## Na6Si2O7 (sodium pyrosilicate) in P1, No. 1
LDA results
density: 2.77 g/cm³

## CsNbF6 (cesium hexafluoroniobate) in R-3, No. 148
r2SCAN results
density: 3.90 g/cm³
cohesive energy: 4.98 eV/atom

## Ca2In in Pnma, No. 62
r2SCAN results
density: 3.36 g/cm³
energy above competing phases: -2 meV/atom
cohesive energy: 2.66 eV/atom
states at Fermi level: 0.65 per eV per atom

## Co2MnF6 in Cm, No. 8
r2SCAN+U results
density: 4.27 g/cm³

## Y3In in P6_3/mmc, No. 194
r2SCAN results
density: 5.43 g/cm³
energy above competing phases: 20 meV/atom
cohesive energy: 4.04 eV/atom
states at Fermi level: 0.76 per eV per atom

## AgHg2AlS4 in I-4, No. 82
r2SCAN+rVV10 results
density: 5.95 g/cm³
cohesive energy: 3.13 eV/atom

## CuFe2S3 in Imm2, No. 44
r2SCAN results
density: 4.11 g/cm³
energy above competing phases: 23 meV/atom
cohesive energy: 4.20 eV/atom
states at Fermi level: 0.23 per eV per atom
experiment: CuFe2S3 (cubanite, Pnma): density = 4.11 g/cm³

## Zr5Pb3 in P6_3/mcm, No. 193
r2SCAN results
density: 9.47 g/cm³
cohesive energy: 4.99 eV/atom
states at Fermi level: 0.55 per eV per atom

## KH2AsO4 (potassium dihydrogen arsenate) in Cc, No. 9
r2SCAN+rVV10 results
density: 2.95 g/cm³
energy above competing phases: -28 meV/atom
cohesive energy: 4.01 eV/atom
experiment: KH2AsO4 (I-42d): density = 2.867 g/cm³ (single crystal, 293 K)

## CsTbZnSe3 in Cmcm, No. 63
HSEsol results
density: 5.56 g/cm³
energy above competing phases: -24 meV/atom
experiment: density = 5.493 g/cm³ (orthorhombic, 153 K, X-ray density from lattice parameters)

## Hf5V2O13 in C2/m, No. 12
PBE results
density: 7.29 g/cm³
energy above competing phases: 105 meV/atom
cohesive energy: 7.23 eV/atom

## Mn2O3 (manganese(III) oxide) in Pbcn, No. 60
r2SCAN+U+rVV10 results
density: 5.28 g/cm³
experiment: Mn2O3 (bixbyite, Ia-3): density = 5.1 g/cm³